Simulation summary

compound & symmetry & system & theory & remark & result \\
\hline
trigonal Ag₂Cu & P-3m1, trigonal & neutral Ag-on-Cu antisite defect (12-fold site), 36-atom supercell & r2SCAN+SOC & - & DOS near EF (about ±0.4 eV) 0.268 states/eV per atom \\
tetragonal potassium tetrafluoroargentate(III) & I4/mcm, tetragonal & substitutional Au impurity at the Ag site, 1 of 4 replaced & HSE & - & theoretical largest Eg near the Fermi energy 3.515 eV; theoretical HOMO-LUMO gap 3.515 eV \\
In7AlSb8 & P1 & neutral Sb vacancy (site 4 of 8), 32-atom cell & DFT-LDA & - & theoretical HOMO-LUMO gap 0.000 eV \\
tetragonal O₄PbZr & I4₁md, tetragonal & (110)-oriented surface, 7.4-Å-thick slab & GGA-PBEsol & - & E_vac − E_VBM 7.58 eV \\
Hf3AuGa3 & C2/m & (100) surface, 9.6 Å film & GGA-PBEsol & - & WF 4.13 eV \\
Nb2AlC MAX phase & P63/mmc & Mg substituting for Al, 25% Mg & GGA-PBEsol & - & DOS near EF (about ±0.4 eV) 0.431 states/eV per atom \\
Zr4N4BrClI2 & Fmm2 & - & MACE-MPA-0+D3(BJ) (machine-learned potential) & - & Hill-averaged shear modulus GH 26.32 GPa; E_VRH 66.24 GPa; ω_max(Γ) of the simulation cell 735.6 cm-1; ΔE_mix vs. Pmm2 Zr₂N₂BrI and Pmm2 Zr₂N₂ClI -1.449 meV per atom; isotropic Poisson ratio (VRH) 0.258 \\
tetragonal Al₃BaZn & I-4m2, tetragonal & (100)-oriented surface, 13.4-Å-thick slab & r²SCAN & - & WF 3.50 eV \\
monoclinic Ag₂Ga₂STe₃ & C2, monoclinic & substitutional Sb impurity at the Te site (site 1 of 2), 1 of 12 replaced & HSE & doubtful: it includes the strain energy of another functional's geometry & substitution energy 1.28 eV \\
Sc2Se3 & P-3m1 & - & r2SCAN+D3(BJ) & - & cell volume per atom 24.4 A^3/atom \\
tetragonal CuTa & P4/nmm, tetragonal & (001)-oriented surface, 15.1-Å-thick slab & HSE & - & WF 5.26 eV \\
orthorhombic BiPd₂ & Cmc2₁, orthorhombic & - & GGA-PBEsol & - & θD^el 198.0 K \\
trigonal Al₃Co & P-3m1, trigonal & - & EAM (force field) & - & elastic modulus C44 67.77 GPa; isotropic Poisson ratio (VRH) 0.287; polycrystalline longitudinal sound velocity 6.382 km/s; transverse elastic wave velocity in the polycrystal 3.485 km/s; θD^el 479.0 K \\
tetragonal Sn₂Ta₅V & P-4m2, tetragonal & substitutional Mo impurity at the vanadium site, 1 of 4 replaced & OFR2 & doubtful: it includes the strain energy of another functional's geometry & substitution energy -0.24 eV \\
GaLiO₆Si₂ clinopyroxene & C2/c, monoclinic & - & GGA-PBEsol & - & E_form -2.55 eV per atom \\
tetragonal Ag₄Ba₃La & P4/mmm, tetragonal & (110)-oriented surface, 13.9-Å-thick slab & optB88-vdW & doubtful: it includes the strain energy of another functional's geometry & surface energy σ 0.76 J m⁻² \\